Calculated properties

At the DFT (r2SCAN) level, Mn-doped ZnO (P63mc, 1.39% of Zn sites substituted, 5.9×10²⁰ cm⁻³) (periodic array of neutral dopants, at the undoped r2SCAN lattice, no spin-orbit coupling) (remark: not checked against measurements) shows a mag. moment/dopant of 5 μ_B, a spin magnetic moment at the Mn site of 4.43 μ_B and a magnetic moment on the nearest neighbors of Mn of 0.19 μ_B. At the r2SCAN+rVV10 level, the band of the Ga-O stretch of O bonded to Ga and Mo (mixed with the skeletal bend at Mo bonded to Cl and three O; one mode per cell) at the reacting site after the step O-H* + MoO2Cl2 → O-MoO2Cl* + HCl on GaAs(110) slab with a single H adsorbed on every top-layer As and a single OH on every top-layer Ga (1.4 nm² cell) (remark: the product may have lower forms) shows an ω_harm of 363 cm⁻¹ and a harmonic wavenumber after deuteration (H → D) of 364 cm⁻¹. According to RPBE on r2SCAN geometries, vacancy-mediated migration of Li in molybdenum monophosphide (P6̄m2) (on Mo's site, paired with a vacancy of Mo) (remark: not checked against measurements; a structure wasn't relaxed in its final electronic state; a saddle isn't fully relaxed; activation energies built on it missed their lab check) has an activation energy for migration within the (001) plane of 3.73 eV, an upper bound on the migration barrier for three-dimensional diffusion of 5.00 eV and a peak energy of the highest impurity–vacancy exchange step, measured from the most strongly bound impurity–vacancy pair of 0.62 eV. At the PBEsol ΔSCF on r2SCAN+rVV10 geometries level, a C atom (bonded to H, 2 C and Co; one of 5 alike) of intact adsorbed CoCp(CO)2 on clean monoclinic HfO₂(1̄11) surface (coverage 0.76 per nm²) (remark: its lab check passed, but had no case like this) shows a C 1s core ionization energy (relative to the vacuum level of the surface with no adsorbate, calibrated using one experimental peak) of 289.83 eV. According to HSE06 on r2SCAN+rVV10 geometries, Mg-doped rocksalt ZnS with 16.7% of the cation sites substituted (stress-free, one quasi-random Zn40Mg8S48 cell) (remark: the same calculation in r2SCAN+rVV10 missed its lab check) has a relative energy with respect to the wurtzite phase of 517.6 meV per formula unit. At the r2SCAN+rVV10 level, the reaction Ti-O + HCl → Ti-Cl + H-O of one molecule with one Ti-O bond in amorphous TiO2 (at one 1.92 Å bond picked for a low transition state, with the attacked Ti bonded to 5 O, and the leaving O to 3 Ti at angles of 101° and 131° to the bond, in the product) (remark: a learned potential made the glass; other bonds change too; the attacked bond doesn't fully break) shows a Bader charge on Ti at the site of attack of 2.25 e, a net atomic charge of the leaving O from Bader analysis of -1.32 e, a net Bader charge on the reacting molecule's Cl of -0.65 e and an atoms-in-molecules (AIM) net charge of the transferred hydrogen of 0.64 e. At the TASK level, near-interface N_O in an a-HfO₂/a-In₂O₃ stack (0.6 Å into the amorphous In2O3 from interface 1) (remark: one site in one model; the glass itself may hold the carrier; includes a wider rearrangement of the stack; an unsure charge correction; the same calculation in HSE06 missed its lab check) shows a thermodynamic transition level ε(+5/+2) relative to the valence band maximum of amorphous In₂O₃ of 1.44 eV. According to HSE06 on r2SCAN geometries, an O atom (bonded to 1 In and 2 Zn; to 1 In and 3 Zn without the defect; 2.93 Å from the defect) at an O vacancy with one H 2.2 Å away (charge -1; as H on metal; the missing O was bonded to 1 Ga and 2 Zn; the metals nearest to the vacant site are Zn at 1.6 Å, Ga at 1.7 Å, Zn at 1.7 Å, Zn at 2.7 Å and Zn at 3.3 Å) in a-InGaZnO₄ (remark: such values missed their lab check; a learned potential made the glass; it may ionize in a larger cell; metals trap two of the electrons, and in HSE06 such forms are almost never as stable as charge +1) has an oxygen-17 quadrupolar coupling C_Q of 5.51 MHz. At the DFT (r2SCAN) level, the B_Si–Mg_Si complex in 4H-carborundum (on the quasi-cubic site of Si and the quasi-cubic site of Si, net spin 3 μB at charge 0 and 2 μB at charge -1, in a metastable form at charge -1) (remark: the spin is unsure; this method missed its lab check) shows an acceptor level (0/-1) above E_v of 0.41 eV and an acceptor level (0/-1) below E_c of 2.20 eV. At the HSE06 ΔSCF on r2SCAN geometries level, a Ga atom (neighbours O at 1.81, 1.87 and 1.87 Å; H at 1.59 Å; nearest metal Zn at 2.93 Å; 1.59 Å from the defect) at an O vacancy holding one H (charge -1; as H on metal; the missing O was bonded to 2 Ga and 1 Zn; nearest metals Ga at 1.8 Å, Ga at 1.8 Å, Zn at 2.4 Å, Zn at 3.0 Å and Zn at 3.3 Å) in amorphous Ga-Zn oxide (Ga:Zn = 1:1) (remark: not checked against measurements; a learned potential made the glass; metals trap two of the electrons; without the cell's charged background, about 0.2 eV higher per unit of positive charge) shows a Ga 2p core-level binding energy shift relative to the Ga average in the defect-free film of -0.64 eV. At the r2SCAN+rVV10//rev-vdW-DF2 level, the surface reaction SiH₂Cl₂* → SiH₂Cl* + Cl* over CoSi(100) (Co/Si termination) at an acac coverage of 2.6 per nm² (1.56 nm² cell, acac: acetylacetonate) (remark: the same calculation in rev-vdW-DF2 missed its lab check on clean surfaces' barriers; the barrier may be too low, as DFT didn't follow the whole path; the slab's lower magnetic state isn't used; it binds differently on the clean surface; the clean surface's cell may differ in width) shows a change in apparent activation energy relative to the clean surface, both measured from the gas phase of 1.67 eV. According to rev-vdW-DF2//r2SCAN+rVV10, SiMe3(NMe2) adsorbed on bare NiO(100) (coverage 0.73 per nm², intact) (remark: not checked against measurements; no Hubbard U) has an adsorption energy, defined as E(adsorbate/surface) − E(surface) − E(free adsorbate) of -1.18 eV.